| Crystal | System | Method | Remark | Result |
|---|---|---|---|---|
| Si(100)-(2×1), with one H on each dimer atom | etch step (*Ge)2(*GeH)SiH + H(g) → (*Ge)2SiH2 + *GeH• (H• breaking the Si-Ge dimer bond, from the Si side; Ge in place of three of the site's Si neighbours), 1.18 nm² cell | RPBE//r2SCAN+rVV10 | not checked against measurements | reaction energy ΔE<sub>r</sub> from the isolated reactants to the product -1.26 eV |
| non-crystalline SiO<sub>2</sub> with 4.1 surface OH groups per square nanometer | full inhibitor layer of imidazole (bound by imidazole → imidazole*), 1.45 nm² supercell, coverage of 4.8 molecules/nm² | transition-state theory on optB88-vdW//r2SCAN+rVV10 | r2SCAN+rVV10 missed its lab check on layers' densities and losses; one patch of a glass that a learned potential made; the slab has a lower form; this layer may not form | common logarithm of k<sub>des</sub> in s⁻¹ for the molecularly adsorbed species leaving intact at 150 °C 7.2; common logarithm of k<sub>des</sub> in s⁻¹ for the molecularly adsorbed species leaving intact at 250 °C 9.1; common logarithm of k<sub>des</sub> in s⁻¹ for the molecularly adsorbed species leaving intact at 350 °C 10.4; common logarithm of k<sub>des</sub> in s⁻¹ for the molecularly adsorbed species leaving intact at 450 °C 11.2 |
| hydroxylated ZrO<sub>2</sub>(-111) in the monoclinic phase, with 4.5 bridging OH/nm² | reaction Ru(tmm)(CO)3 → Ru(tmm)(CO)2* + CO (Ru(tmm)(CO)3 = tricarbonyl(trimethylenemethane)ruthenium) at a full inhibitor layer of bis(dimethylamino)dimethylsilane (bound by SiMe2(NMe2)2 + H* → SiC4H12N* + C2H7N; 2.3 per nm²), 1.33 nm² periodic slab, gas held at 10 Pa | transition-state theory on HSE06-D3(BJ)//r2SCAN+rVV10 | not checked against measurements; from a constrained structure, not a true saddle; the final products' energy is unknown; the reference layer relaxed to a lower form; with estimated vibrations | log10 of the site-normalised net rate (s⁻¹) at 150 °C, parallel reactions not considered -68.8; log10 of the site-normalised net rate (s⁻¹) at 250 °C, parallel reactions not considered -55.8; log10 of the site-normalised net rate (s⁻¹) at 350 °C, parallel reactions not considered -47.0 |
| an interstitial H2 molecule in amorphous InGaZnO4 (cooled at 270 K/ps) | - | HSE | a learned potential made the glass; not checked against measurements | standard deviation σ over sites neighbouring voids of the smallest energy barrier for H<sub>2</sub> to reach another site in one jump in the 0 charge state 0.49 eV; standard deviation σ over sites neighbouring voids of the smallest single-jump energy barrier for H<sub>2</sub> to form a metal–hydrogen bond and an OH group in the 0 charge state 0.15 eV |